According to RPBE ΔSCF on r²SCAN+rVV10 geometries, a surface Ni atom (bonded to 6 Al and 4 Ni, and to W of the adsorbate; 0.2 Å below the adsorbate-free surface's top heavy atom) beside intact adsorbed WCl5 on bare NiAl(110) (coverage 1.08 per nm²) (remark: its lab check passed, but had no case like this) has a Ni 2p3/2 BE (vs. EF, one-point calibration to experiment) of 852.90 eV and a Ni 2p3/2 binding energy shift relative to the substrate peak of 0.03 eV.

At the PBEsol ΔSCF on r²SCAN+rVV10 geometries level, a surface Ni atom (bonded to 5 Si, and to As of the adsorbate; 0.1 Å below the adsorbate-free surface's top heavy atom) beside reacted AsH3 (split into AsH (on Ni and Si) and 2 × H (on Si)) on bare NiSi(010), in the setting Pnma, whose b is the shortest axis (coverage 0.89 per nm²) (remark: its lab check passed, but had no case like this; the thin slab distorts; the surface is metastable, as it has a lower form; its calibration, in a metal, may not carry over; other products may be lower) shows a Ni 2p3/2 BE (vs. EF, one-point calibration to experiment) of 853.12 eV.